Computed values

GGA-PBEsol predicts that a single Zr adatom at an A step (with a square microfacet) of Al(111) (remark: the same calculation in r2SCAN+rVV10 missed its lab check on metal adatoms; the adatom is metastable, as it's lower once it enters or rearranges the surface) has an adsorption energy of the adatom attached to the step from the lower terrace, free-atom reference (negative = bound) of -6.048 eV.

HISS gives the As_O defect in m-zirconium oxide (on O bonded to 3 Zr at 2.09 Å on average, magnetization 0 μB per cell at charge +5 and 1 μB per cell at charge +4, not the lowest-energy form at charge +4) (remark: it has rearranged away from the named sites; one charge is never the lowest (negative U)) a configuration coordinate displacement ΔQ for the +5/+4 transition of 2.65 amu^½ Å and a max. atomic displacement, +5/+4 of 0.18 Å.

LDA on r²SCAN+rVV10 geometries gives a free-standing (-111) film of 6 cation layers cut from monoclinic (P21/c) Hf0.5Zr0.5O2 (Hf and Zr in alternate planes, bare, doped with 2 Ga for Hf and 1 O vacancy per 44 Å² cell, dopants in the outermost cation layer) (remark: the same calculation in r2SCAN+rVV10 missed its lab check) an E_seg(Ga) vs. slab center, negative means segregation is favored of -0.803 eV per Ga.

ωB97M-V/SMD//B3LYP-D4 gives the aqueous cleavage of the Si-N bond of Si(NH2)2(OH)-NHSiH3 (a cluster model of silicon nitride) by OH⁻ (6 further explicit waters, etchant at 1 mol/L, associative path) (remark: this method missed its lab check; ωB97M-V's Si-N barriers are far below those from measured etch rates) a free energy of activation ΔG_act (25 °C, max. rise from reactants or any prior minimum) of 53.4 kJ mol⁻¹, a per-bond log10 TST rate (rate in s⁻¹) for 1 M etchant at T = 25 °C of 3.4 and a per-bond log_10(k_TST/L mol⁻¹ s⁻¹) at 25 °C in the dilute limit of 4.2.